Computed values

| formula | system | theory | remark | energy of the initial state relative to the neutral dangling bond alone and HF in the gas [eV] | energy of the final state relative to the neutral dangling bond alone and HF in the gas [eV] | reaction energy from separated reactants to separated products [eV] |
|---|---|---|---|---|---|---|
| a Si dangling bond (backed by two O and one Si) near the interface of SiO2 on Si(110) | 1.4 Å into the amorphous SiO2 from interface 1, total charge 0, reaction: Si• + HF → Si-F + H | RPBE | one path at one site in one model; the released atom ends up bonded, not free; not checked against measurements | 0.38 | -0.70 | -0.21 |